Computed values

According to DFT-HSE06, a defect pair of a substitutional aluminum impurity at the zinc site and a substitutional aluminum impurity at the zinc site (AlZn–AlZn) in ZnTe (minimum-energy configuration at every charge state) (remark: the pair may not be bound; not checked against measurements) has a thermodynamic transition level ε(+2/0) relative to the valence band maximum at a hydrostatic volumetric strain of -1.5% of 1.733 eV, a thermodynamic transition level ε(+2/0) relative to the valence band maximum at a hydrostatic volumetric strain of +1.5% of 1.769 eV, a defect level (+2/0) above Ev with -2% biaxial strain in the (001) plane, in the energetically preferred orientation of 1.647 eV, a defect level (+2/0) above Ev with +2% biaxial strain in the (001) plane, in the energetically preferred orientation of 1.666 eV, a thermodynamic transition level (+2/0) relative to the valence band maximum, uniaxial stress along [110] giving -1% strain, energetically preferred orientation of 1.690 eV and a thermodynamic transition level (+2/0) relative to the valence band maximum, uniaxial stress along [110] giving +1% strain, energetically preferred orientation of 1.722 eV. According to DFT-HSE06, a defect pair of the hydrogen interstitial and a substitutional zinc impurity at the gallium site (H_i–Zn_Ga) in GaP (minimum-energy configuration at every charge state) (remark: the pair may not be bound; not checked against measurements) has a thermodynamic transition level ε(0/-2) relative to the valence band maximum at a hydrostatic volumetric strain of -1.5% of 1.952 eV, a thermodynamic transition level ε(0/-2) relative to the valence band maximum at a hydrostatic volumetric strain of +1.5% of 2.002 eV, a defect level (0/-2) above Ev with +2% biaxial strain in the (001) plane, in the energetically preferred orientation of 1.882 eV, a thermodynamic transition level (0/-2) relative to the valence band maximum, uniaxial stress along [110] giving -1% strain, energetically preferred orientation of 1.908 eV and a thermodynamic transition level (0/-2) relative to the valence band maximum, uniaxial stress along [110] giving +1% strain, energetically preferred orientation of 1.957 eV. At the DFT-HSE06 level, a defect pair of a substitutional tellurium impurity and a substitutional antimony impurity (TeSi–SbSi) in Si (minimum-energy configuration at every charge state) (remark: the pair may not be bound) shows a thermodynamic transition level ε(+2/+1) relative to the valence band maximum at a hydrostatic volumetric strain of -1.5% of 0.221 eV, a thermodynamic transition level ε(+2/+1) relative to the valence band maximum at a hydrostatic volumetric strain of +1.5% of 0.253 eV, a defect level (+2/+1) above Ev with -2% biaxial strain in the (001) plane, in the energetically preferred orientation of 0.114 eV, a defect level (+2/+1) above Ev with +2% biaxial strain in the (001) plane, in the energetically preferred orientation of 0.097 eV, a thermodynamic transition level (+2/+1) relative to the valence band maximum, uniaxial stress along [110] giving -1% strain, energetically preferred orientation of 0.150 eV and a thermodynamic transition level (+2/+1) relative to the valence band maximum, uniaxial stress along [110] giving +1% strain, energetically preferred orientation of 0.200 eV. According to DFT-HSE06, a defect pair of a substitutional yttrium impurity at the hafnium site and a substitutional fluorine impurity at the oxygen site (YHf–FO) in HfO2 (space group Pca2_1) (minimum-energy configuration at every charge state) (remark: not checked against measurements) has a thermodynamic transition level ε(0/-2) relative to the valence band maximum at a hydrostatic volumetric strain of -1.5% of 5.689 eV, a thermodynamic transition level ε(0/-2) relative to the valence band maximum at a hydrostatic volumetric strain of +1.5% of 5.599 eV, a CTL (0/-2) referenced to the valence band edge, -2% in-plane biaxial strain on (001) of 5.586 eV, a CTL (0/-2) referenced to the valence band edge, +2% in-plane biaxial strain on (001) of 5.629 eV, a defect level E(0/-2) − Ev, uniaxially stressed along [100] to -1% strain of 5.623 eV and a defect level E(0/-2) − Ev, uniaxially stressed along [100] to +1% strain of 5.657 eV. According to DFT-HSE06, a defect pair of an indium monovacancy and a substitutional tin impurity at the indium site (VIn–SnIn) in CuAu-I ordered In0.5Ga0.5As (space group P-4m2) (ordered phase of the alloy, minimum-energy defect configuration at each q) (remark: the spin is unsure; not checked against measurements) has a thermodynamic transition level ε(0/-1) relative to the valence band maximum at a hydrostatic volumetric strain of -1.5% of 0.178 eV, a thermodynamic transition level ε(0/-1) relative to the valence band maximum at a hydrostatic volumetric strain of +1.5% of 0.245 eV, a CTL (0/-1) referenced to the valence band edge, -2% in-plane biaxial strain on (001) of 0.131 eV, a (0/-1) charge transition level above the VBM at -1% strain under uniaxial stress along [100] of the tetragonal cell, most favorable defect orientation of 0.128 eV and a (0/-1) charge transition level above the VBM at +1% strain under uniaxial stress along [100] of the tetragonal cell, most favorable defect orientation of 0.186 eV. At the DFT-HSE06 level, Ga on Si's site next to N on O's site in alpha-quartz SiO2 (space group P3221) (in its lowest form at each charge) (remark: the supercell may bias an open shell's anisotropy; not checked against measurements) shows a thermodynamic transition level ε(0/-1) relative to the valence band maximum at a hydrostatic volumetric strain of -1.5% of 2.956 eV, a thermodynamic transition level ε(0/-1) relative to the valence band maximum at a hydrostatic volumetric strain of +1.5% of 2.970 eV, a CTL (0/-1) referenced to the valence band edge, -2% in-plane biaxial strain on (001) of 2.950 eV, a CTL (0/-1) referenced to the valence band edge, +2% in-plane biaxial strain on (001) of 2.967 eV, a thermodynamic transition level (0/-1) relative to the valence band maximum, uniaxial stress along [100] giving -1% strain, energetically preferred orientation of 2.974 eV and a thermodynamic transition level (0/-1) relative to the valence band maximum, uniaxial stress along [100] giving +1% strain, energetically preferred orientation of 2.967 eV. At the DFT-HSE06 level, a defect pair of a substitutional vanadium impurity at the silicon site and a substitutional beryllium impurity at the silicon site in 4H-SiC (minimum-energy configuration at every charge state) (remark: not checked against measurements) shows a thermodynamic transition level ε(0/-1) relative to the valence band maximum at a hydrostatic volumetric strain of -1.5% of 0.622 eV, a thermodynamic transition level ε(0/-1) relative to the valence band maximum at a hydrostatic volumetric strain of +1.5% of 0.644 eV, a CTL (0/-1) referenced to the valence band edge, -2% in-plane biaxial strain on (001) of 0.592 eV, a CTL (0/-1) referenced to the valence band edge, +2% in-plane biaxial strain on (001) of 0.553 eV, a thermodynamic transition level (0/-1) relative to the valence band maximum, uniaxial stress along [100] giving -1% strain, energetically preferred orientation of 0.577 eV and a thermodynamic transition level (0/-1) relative to the valence band maximum, uniaxial stress along [100] giving +1% strain, energetically preferred orientation of 0.585 eV.